crystal & space group & case & theory & result \\
\hline
NiSi & Pnma & unsupported (010) film with a thickness of 0.5 nm, made, 3 atomic layers & DFT-r2SCAN & relaxed interlayer spacing (layers 1 and 2 from the top) 1.550 Å; relaxed interlayer spacing (layers 2 and 3 from the top) 1.550 Å \\
Al3Ti & I4/mmm & unsupported (001) film with a thickness of 1.07 nm, made, D022 structure, 5 atomic layers, both faces Al-terminated & DFT-r2SCAN & relaxed interlayer spacing (layers 1 and 2 from the top) 2.044 Å; relaxed interlayer spacing (layers 2 and 3 from the top) 2.110 Å; relaxed interlayer spacing (layers 3 and 4 from the top) 2.110 Å \\
TaAs & I4_1md & unsupported (100) film with a thickness of 0.52 nm, made, 3 atomic layers & DFT-r2SCAN & relaxed interlayer spacing (layers 1 and 2 from the top) 1.752 Å; relaxed interlayer spacing (layers 2 and 3 from the top) 1.752 Å \\
IrAl & Pm-3m & unsupported (110) film with a thickness of 0.64 nm, made, 3 atomic layers, with 7.9 Cl atoms/nm² adsorbed in an ordered layer on the top face & DFT-r2SCAN & relaxed interlayer spacing (layers 1 and 2 from the top) 2.131 Å; relaxed interlayer spacing (layers 2 and 3 from the top) 2.103 Å \\